* zinc-blende GeSi in F4̄3m, Al-on-Si substitution, in the growth that favours it most, with chemical potentials relative to the elements of 0 eV for Al and 0 eV for Si: r2SCAN with HSE06 band edges (remark: not checked against measurements) formation energy in the -1 charge state with the Fermi level at the valence band maximum 0.70 eV, defect formation energy with EF halfway between the VBM and CBM 0.15 eV
* interstitial fluorine in amorphous indium gallium oxide (In:Ga = 3:1), at a site where it rests at charge -1 as a fluoride ion, with F bonded to Ga at 2.02 Å, In at 2.40 Å, In at 2.43 Å, Fermi level at the conduction band minimum, against ½F2: r2SCAN (remark: a learned potential made the glass; not checked against measurements; one site in one model) E_form, charge state -1 -2.52 eV
* SiOCH, modeled as methylated amorphous SiO₂ with 2.8 Si-CH₃ and 1.4 OH per nm², tricarbonyl(trimethylenemethane)ruthenium adsorbed on a full inhibitor layer of (dimethylamino)trimethylsilane (bound by SiMe3(NMe2) + H* → SiC3H9* + C2H7N; 0.7 per nm²), 1.45 nm² cell: transition-state theory on ωB97M-V//r2SCAN+rVV10 (remark: not checked against measurements; one patch of a glass that a learned potential made; the slab may have a lower form; with estimated vibrations) log10 of the molecular desorption rate constant in s⁻¹ at 150 °C 12.0
* Cu vacancy on Al-terminated C2/m CuAl(110), ideal cut, lowest-energy termination, cell with β = 125°: RPBE + transition-state theory with r2SCAN vibrations (remark: the same calculation in r2SCAN missed its lab check on pure metals' adatoms; its lowest form is Al vacancy plus Al on Cu's site; a lower path may exist; a lower form of the defect may exist; may depend on the cell's size; this ideal face wouldn't be stable in equilibrium; the path runs obliquely to this direction) log10[Dd (cm²/s)] across [11̄0] at T = 300 °C -11.4
* gas-phase electron-impact dissociative ionization P(SiH₃)₃ + e⁻ → SiH₃⁺ + P(SiH₃)₂ + 2e⁻: r2SCAN-D4//ωB97X-D3(BJ) (remark: not checked against measurements) thermodynamic threshold (T = 0 K) 11.27 eV
* gaseous SiMe(NCO), name: (isocyanato)(methyl)silicon: binary-encounter-Bethe (BEB) theory on Hartree-Fock orbitals with an ωB97M-V threshold (remark: not checked against measurements) ⟨σ_ion v⟩ for Maxwellian electrons at kT_e = 2 eV 3.9e-16 m³/s, ⟨σ_ion v⟩ for Maxwellian electrons at kT_e = 3 eV 2.5e-15 m³/s, ⟨σ_ion v⟩ for Maxwellian electrons at kT_e = 5 eV 1.4e-14 m³/s, ⟨σ_ion v⟩ for Maxwellian electrons at kT_e = 10 eV 7.1e-14 m³/s
* organosilicate glass (SiCOH) in porous form (methyl:Si = 2:3, cell formula Si₂₇C₁₈O₄₅H₅₄), reaction Si-O + H2O → Si-OH + H-O of one molecule with one Si-O bond, at one 1.63 Å bond picked as typical, with the attacked Si bonded to 3 O and 1 C, and the leaving O to 2 Si at an angle of 134° to the bond: PBE0-D3(BJ) on r2SCAN+rVV10 geometries (remark: the same calculation in r2SCAN+rVV10 missed its lab check on reaction energies; the glass is a bond-switching model) energy of the product minus that of the free molecule plus the empty glass -0.10 eV
* Ga-P hydrolysis step in acidic wet etching of GaP (modeled by the Ga(OH)₂(H₂O)-PH₂ cluster) with aqueous H₃O⁺, 1 further explicit water, etchant at 1 mol/L, hydrolysis: ωB97M-V/SMD//B3LYP-D4 (remark: this method missed its lab check; the metal has fewer neighbors than in many solids, so may react far more easily than its film; the metal may hold too few waters; with so few waters the separated reactants lie too high, so the etchant seems too reactive; ωB97M-V's barriers on metals are below measured ones) electronic part (gas phase) of the Gibbs activation barrier at 25 °C 180.6 kJ/mol, continuum solvation contribution to the Gibbs energy of activation at 25 °C -96.7 kJ/mol, ΔZPE‡ at 25 °C -14.7 kJ/mol, finite-temperature enthalpy correction to the Gibbs free energy barrier (without ZPVE) at 25 °C 0.5 kJ/mol, entropy correction (-TΔS) to the Gibbs activation energy at 25 °C -3.2 kJ/mol
* asymmetric coincidence-site-lattice GB in bcc Mo, Σ = 75, 52.2°, (3 4̄ 0)/(2 1̄1 10), with H interstitial, site ranked 66 of 210 from the most stable by a learned potential, 0.67 solute atoms per nm²: LAK + Landauer transport (remark: the same calculation in r2SCAN missed its lab check on pure metals' clean boundaries) solute-induced increase in specific grain boundary resistance 0.016 fΩ m², AR 1.02 fΩ m², ⟨R⟩ for electrons impinging from the (3 4̄ 0) grain 53.9 %, ⟨R⟩ for electrons impinging from the (2 1̄1 10) grain 53.2 %, G/A (Landauer) 0.5276 ×10¹⁵ S/m²
* clean (1̄11) surface of monoclinic HfO₂, ordered monolayer of the thiol C2H6S (R-SH → RS* + H*, R = ethyl, H* on a surface anion): r2SCAN+rVV10 on rev-vdW-DF2 geometries (remark: not checked against measurements; a small difference, which magnifies errors; at one density or more, protons moved, so the layer isn't quite the equation's product) incremental reaction energy per added molecule (2.29 → 4.58 nm⁻², negative if exothermic) -1.0 eV
* bare Cu(111), reaction [C6H5N]H* + SiH3(NiPr2) → [C6H5N]SiH3* + HNiPr2 (SiH3(NiPr2) = (diisopropylamino)silane) at a full inhibitor layer of aniline (bound by aniline → C6H6N* + ½ H2; 5.4 per nm²), less one molecule per cell,, 1.48 nm² cell, gas at 10 Pa: transition-state theory on optB88-vdW//r2SCAN+rVV10 (remark: not checked against measurements; other bonds change too; with estimated vibrations) Arrhenius activation energy of the gaseous product's desorption step, 250 °C 0.56 eV, log10[k_des(product) (s⁻¹)] at 250 °C 11.0
* gaseous Sc(SH), name: (sulfanyl)scandium: r2SCAN-D4//ωB97X-D3(BJ) (remark: not checked against measurements; a ground state's spin is unsure) VIE 6.24 eV, ionization energy (adiabatic) 6.24 eV, VEA 0.89 eV, EA_ad 0.95 eV
* gaseous WF6(NH2Me): PBE0-D3(BJ) minimum W-F distance from the central atom to a ligand 1.850 angstrom, longest center-to-ligand W-F distance 1.870 angstrom, W-N bond length (central atom to ligand) 2.284 angstrom, intrinsic atomic orbital partial charge on the central tungsten 2.43 e, Bader charge of the central W atom 3.48 e
* an isolated pair of neutral Rb and Y atoms, lowest electronic state found, classical scattering by the repulsive part of the potential, by centre-of-mass energy: scalar-relativistic LDA (remark: not checked against measurements) momentum transfer cross-section σmt at a collision energy of 100 eV 5.14 Å², momentum transfer cross-section σmt at a collision energy of 300 eV 3.08 Å², momentum transfer cross-section σmt at a collision energy of 1000 eV 1.58 Å², momentum transfer cross-section σmt at a collision energy of 3000 eV 0.828 Å²
* gas-phase ion-pair formation e⁻ + Nb(OMe)2 → Nb(OMe)⁺ + OCH3⁻ + e⁻: PBE0-D3(BJ)//ωB97X-D3(BJ) (remark: not checked against measurements) thermodynamic threshold (T = 0 K) 9.79 eV
* low-density non-crystalline InGaZnO₄ (mass density 5.24 g/cm³), Zn atom (with a share of the trapped electrons; neighbours O at 1.94 and 1.99 Å; nearest metal Ga at 2.46 Å; 3.83 Å from the defect) at interstitial H (charge -1; as a hydroxyl; nearest metals Zn at 2.7 Å, In at 2.7 Å, Ga at 3.0 Å, Ga at 3.1 Å and In at 3.2 Å): r2SCAN (remark: not checked against measurements; a learned potential made the glass; metals trap two of the electrons, and in HSE06 such forms are almost never as stable as charge +1; includes a lasting rearrangement of the glass; without the cell's charged background, about 0.2 eV higher per unit of positive charge; with the core hole its sign may differ) initial-state Zn 1s core-level shift (CLS) from the mean Zn binding energy in the defect-free film 1.36 eV, Zn 1s BE shift (initial state only, same atom, defective minus pristine) 0.70 eV